Computed values

| Crystal | System | Theory | Remark | Isotropic ⁹¹Zr HFCC [MHz] |
|---|---|---|---|---|
| m-zirconia | substitutional hafnium impurity at the zirconium site complexed with a substitutional magnesium impurity at the zirconium site, charge -1, spin 1/2, about C1 symmetry, nucleus: Zr with 7 O at 2.03 to 2.25 Å, 2.2 Å from the atom with the most spin | r²SCAN on HSE06 geometries | this charge is never the stable one; the isotropic part is numerically unsure by about 3 MHz; the isotropic part lacks core polarization; in a test radical the isotropic part was over 25% off the all-electron value | 10.8 |